Computed values

formula; symmetry; system; theory; remark; r_min(C–Se), charge state q = -1 [Å]; Δr(C) from the lattice site, q = -1 [Å]; r_min(C–Se), charge state q = -2 [Å]; Δr(C) from the lattice site, q = -2 [Å]; r_min(C–Se), charge state q = -3 [Å]; Δr(C) from the lattice site, q = -3 [Å]
zinc-blende ZnSe; F-43m; C on Zn's site; DD-RSH-CAM; this charge state isn't settled; 1.94; 1.56; 1.94; 1.81; 1.87; 2.74